Simulation summary

MgIn2P2 (P6_3/mmc), Si(P), 1 in 16; DFT (PBEsol); DOS near E_F (about ±0.4 eV): 0.145 states/eV per atom
Mg5Pt3 (I4/mcm), (101) surface, 11.7 Å film; DFT-LDA (remark: doubtful: it includes the strain energy of another functional's geometry); specific surface energy: 1.36 J m⁻²
Au5Cu4 (I4/mmm), (001) facet, 3.6 Å film; DFT (PBEsol); specific surface energy: 1.47 J m⁻²
orthorhombic silicon diphosphide (Pnma), 2D sheet, 2 layers; r2SCAN+D3(BJ); cleaving energy: 0.37 J m⁻²
SrLaCoH6 (F-43m), V(Co)⁰, 36-atom cell; hybrid DFT (HSE06); DOS near E_F (about ±0.4 eV): 0.077 states/eV per atom; spin polarisation near the Fermi level: 99.98 %; highest spin moment of any atom: 1.203 Bohr magnetons
Ag3SbTe4 (Pmn2_1), Sn(Sb), 1 in 4; DFT (r2SCAN); lattice constant a: 9.000 angstrom; b-axis length: 7.840 angstrom; c-axis lattice parameter: 7.492 angstrom; avg. dopant–NN distance (4 neighbors): 2.780 angstrom; relative change in mean atomic volume: -0.415 %
MgLaRu (P-62m), (10-10) surface, 12.5 Å film; DFT (r2SCAN); mean nearest-neighbour distance: 2.561 angstrom; vertical distance between the film's topmost and bottommost nuclei: 11.98 angstrom; minimum distance between any two atoms: 2.287 angstrom
Zr2BTe (P6_3/mmc), Br(Te), 12.5% Br; optB88-vdW; DOS near E_F (about ±0.4 eV): 0.446 states/eV per atom
NbWRuCo5 (Pmm2), V(Co)⁰ (site 2 of 5), 32-atom cell, from the pure elements; PET-OMat-S (machine-learned potential); formation enthalpy: 1.99 eV
BaZnGa (Pnma), V(Zn)⁰, 24-atom cell; DFT (r2SCAN); mean outward relaxation of the nearest neighbours around the defect: 0.230 angstrom; largest displacement of a host atom: 0.274 angstrom
TiNbMo4 (Cmmm), (100) facet, 8.9 Å film; PET-OMat-S (machine-learned potential); specific surface energy: 2.51 J m⁻²
HfTi2Te5Se (Cc); MACE-MPA-0 (machine-learned potential) (remark: doubtful: it includes the strain energy of another functional's geometry); formation energy per atom: -0.84 eV atom⁻¹
Pd4Cu5 (Immm), (010) facet, 8.0 Å film; r2SCAN+SOC; work function φ: 4.62 eV
Tl2MnSnTe4 (I-42m), (100) facet, 4.2 Å film; hybrid DFT (HSE06) (remark: not the ground state); mean nearest-neighbour distance: 2.973 angstrom; vertical distance between the film's topmost and bottommost nuclei: 2.880 angstrom; minimum distance between any two atoms: 2.768 angstrom
InGa5S8 (P2/m); PET-OMat-S (machine-learned potential) (remark: doubtful: it includes the strain energy of another functional's geometry); formation energy per atom: -0.50 eV atom⁻¹
SrCo4Ge6, (001)-oriented slab, about 8 Å thick (on the ordered crystal's own axes), with Si for the outermost Ge; DFT (PBEsol); E_vac − E_CBM: 4.21 eV
TaRhCoZn (F-43m), (110) surface, 8.5 Å film; DFT (PBEsol); DOS near E_F (about ±0.2 eV): 0.634 states/eV per atom; highest spin moment of any atom: 0.000 Bohr magnetons
2H-chromium disulfide, V(S)⁰, 24-atom cell; TPSS (remark: doubtful); total magnetization of the cell: 4 Bohr magnetons; highest spin moment of any atom: 1.570 Bohr magnetons
La2AsSe (I4_1/amd), (001) facet, 12.1 Å film; r2SCAN+SOC; calculated band gap E_g: 0.00 eV
WAl5 (P6322), Nb substituting for Al (site 3 of 3), 1 in 30; r2SCAN+SOC; DOS near E_F (about ±0.4 eV): 0.247 states/eV per atom
Pb2Bi2AsPO10 (P1); hybrid DFT (HSE06); calculated band gap E_g: 4.45 eV
Sc2C (discandium carbide) (P-3m1), vanadium replacing Sc, 1 in 18; HSEsol; DOS near E_F (about ±0.4 eV): 0.633 states/eV per atom
Cd4SnS4Se (Cm), V(Cd)⁰ (site 4 of 4), 30-atom cell, from the pure elements; MACE-MPA-0 (machine-learned potential); formation enthalpy: 1.10 eV
4Ha-niobium diselenide, Si(Se) (site 4 of 4), 12.5% Si; rVV10; DOS near E_F (about ±0.4 eV): 0.672 states/eV per atom
MgCd3Hg4Te8 (Pm), Pb(Hg) (site 1 of 4), 1 in 8; DFT (r2SCAN); substitution energy: 0.13 eV
TiVWMn (F-43m), (110) facet, 6.4 Å film; hybrid DFT (HSE06); calculated band gap E_g: 0.00 eV
Cr2Mn (P-3m1), (10-10) facet, 10.2 Å film; HISS; DOS near E_F (about ±0.2 eV): 0.545 states/eV per atom
Bi4Sb2SeTe8 (P3m1); DSH; calculated widest gap in the density of states around E_F: 0.503 eV; calculated occupied-unoccupied gap: 0.503 eV
Y2Sc4P2As3Sb (Cm); hybrid DFT (HSE06); DOS near E_F (about ±0.4 eV): 0.088 states/eV per atom; formation energy referenced to the C2/m phases of Sc6P2As3Sb and Y6P2As3Sb: 27.31 meV atom⁻¹
Rb2VF2Cl4 (C2/m); CHGNet 0.3.0+D3(BJ) (machine-learned potential); volume per atom: 24.9 Å^3/atom
Sr5Sn2 (C2/c), (001) facet, 4.2 Å film; DFT (PBEsol); E_vac − E_CBM: 2.20 eV
Sc2GeSe (R-3m); DFT (PBEsol); DOS near E_F (about ±0.4 eV): 0.288 states/eV per atom